DFT results

crystal & symmetry & expt. & functional & remark & theoretical density [g/cc] \\
\hline
C13H9CdNO4 & C2/c & - & r2SCAN+rVV10 & - & 1.95 \\
double perovskite FeIrO6Sr2 & P21/c & - & r2SCAN+U & - & 7.08 \\
AlCo6La12 & Im-3 & - & r2SCAN meta-GGA & - & 6.49 \\
Ba4Zn & I4/mmm & - & r2SCAN meta-GGA & - & 3.89 \\
Ca6Al2O & C2/m & - & r2SCAN meta-GGA & - & 2.14 \\
KIn(C2O4)2·4H2O & I41/a & - & r2SCAN+rVV10 & elastically unstable & 2.51 \\
AuMg2Pd4Te & R-3m & - & r2SCAN meta-GGA & elastically unstable & 9.92 \\
YCu2F6 & C2/m & - & r2SCAN meta-GGA & - & 4.50 \\
CaGeP2 & I-42d & - & r2SCAN meta-GGA & - & 3.14 \\
AuHf2Ta & P4/mmm & - & r2SCAN meta-GGA & elastically unstable & 15.5 \\
Ba2CrNbS6 & C2/m & - & r2SCAN meta-GGA & - & 4.40 \\
K3CuH4 & Pmmn & - & r2SCAN meta-GGA & elastically unstable & 2.23 \\
Ba2CaMnN4 & Pbca & - & r2SCAN meta-GGA & - & 5.01 \\
F15LaZr3 & R3m & - & r2SCAN meta-GGA & - & 4.20 \\
Ca2IrO4 & P-62m & - & r2SCAN meta-GGA & - & 6.65 \\
RbMnCl3·2H2O & P-1 & density 2.6 g/cm³ (β, 293 K, flotation) & r2SCAN+U & - & 2.63 \\
AlF5Zn & Immm & - & r2SCAN meta-GGA & - & 3.87 \\
Cu2LaZn2 & I4/mmm & - & r2SCAN meta-GGA & - & 7.26 \\
As2BaIr & Cmcm & - & r2SCAN meta-GGA & - & 8.66 \\
CeHRuSi & P4/nmm & - & r2SCAN meta-GGA & - & 6.93 \\
tungsten(IV) sulfide & P-6m2 & WS2 (P63/mmc): density 7.6 g/cm³ & r2SCAN+rVV10 & - & 7.35 \\
BBaBiS4 & C2/m & - & r2SCAN meta-GGA & - & 4.50 \\
V2H & C2/m & - & r2SCAN meta-GGA & elastically unstable & 6.00 \\
AlNi2O4 & Fd-3m & - & r2SCAN+U & - & 5.16 \\